## MoP in P-6m2, #187, free-standing (10-10) slab, 1.12 nm thick,, 8-atomic-layer slab, asymmetric termination, ordered F adsorption on the P-terminated top side at a coverage of 9.7 × 10¹⁴ atoms/cm²
PBEsol + non-self-consistent spin-orbit coupling on rescaled r2SCAN geometries results
density of states at the Fermi energy per conductor atom: 0.536 states/(eV atom)

## Ir in Fm-3m, #225, free-standing (100) slab, 1.16 nm thick,, 6 atomic layers thick, top surface covered by an ordered nitrogen overlayer at 6.7 atoms nm⁻²
PBEsol on rescaled r2SCAN geometries results
density of states at the Fermi energy per conductor atom: 1.16 states/(eV atom)